First-principles data

Within DFT (r2SCAN), Ca3GeN3 [R-3] is found to have a B0 of 82 GPa.

MgZnTe2 [Pna21] was studied in hybrid DFT (HSE06), where its theoretical minimum vertical gap between the valence and conduction bands equals 2.84 eV, its theoretical band gap including spin-orbit coupling equals 2.54 eV and its theoretical SOC-corrected minimum direct gap equals 2.54 eV.

Within DFT (r2SCAN), Sc2Mn12GaGe11 [P-6m2] is found to have a density of states at the Fermi energy of 0.30 per eV per atom.

Ba3Cu11 [Immm] was studied in DFT (r2SCAN), where its number of electrons in occupied 5p states per Ba atom equals 6.0, its centre of gravity of the occupied Ba 5p states with respect to the Fermi energy equals -13.95 eV, its number of electrons in occupied 3d states per Cu atom equals 9.8 and its centre of gravity of the occupied Cu 3d states with respect to the Fermi energy equals -2.97 eV.

Within r2SCAN+rVV10, Fr2LiTaSe4 [Fddd] is found to have an EFG tensor eigenvalue Vzz for Ta of -6.16 ×10²¹ V/m², a tantalum electric field gradient (EFG) asymmetry parameter of 0.51, a magnitude of e²qQ/h at the Ta site of 472 MHz, a highest nuclear quadrupole resonance frequency of tantalum of 98.4 MHz, an EFG tensor eigenvalue Vzz for Se of 1.23 ×10²¹ V/m² and a selenium electric field gradient (EFG) asymmetry parameter of 0.87.

Y3Zr3Rh9Si2 [P-62m] was studied in DFT (r2SCAN), where its abs. cross section per particle volume (small sphere in water, 400–700 nm) equals 14 μm²/μm³ and its abs. cross section per particle volume (small sphere in water, 700–1350 nm) equals 4.9 μm²/μm³.

Co2RuAl3 [P4/mmm] was studied in DFT (r2SCAN), where its PDOS(EF) of cobalt 3d orbitals per eV per atom of Co equals 0.31, its PDOS(EF) of ruthenium 4d orbitals per eV per atom of Ru equals 0.63 and its PDOS(EF) of aluminum 3p orbitals per eV per atom of Al equals 0.11.

Within DFT (r2SCAN), Rh2CuSi [P4/mmm] is found to have a shortest Rh–Si distance of 2.46 angstrom and a shortest Rh–Cu distance of 2.62 angstrom.

Within r2SCAN+rVV10, La3Sb2As [Immm] is found to have a number of electrons in occupied 5d states per La atom of 1.9, a number of electrons in occupied 4f states per La atom of 0.2, a centre of gravity of the occupied La 4f states with respect to the Fermi energy of -1.17 eV, a number of electrons in occupied 5s states per Sb atom of 1.5, a centre of gravity of the occupied Sb 5s states with respect to the Fermi energy of -8.40 eV and a number of electrons in occupied 5p states per Sb atom of 3.8.

Ca2Zn2Al3 [C2/m] was studied in DFT (r2SCAN) (remark: metallic, and in good metals electrons carry most of the heat), where its bulk-to-shear modulus ratio equals 1.45, its longitudinal sound velocity vL equals 5.64 km s⁻¹, its vt equals 3.38 km s⁻¹, its average sound velocity equals 3.74 km s⁻¹, its Debye temperature θD equals 406 K and its κL,min equals 0.92 W/m-K.

Within r2SCAN+rVV10, Y2ZrTe4 [C2/m] is found to have a CIELAB lightness L* of 62, a CIE 1976 a* coordinate of 3, a CIELAB b* of -3 and a CIELAB chroma of 4.

Within r2SCAN+rVV10, YScI6 [C2] is found to have an atomic volume of 40.4 Å³/atom.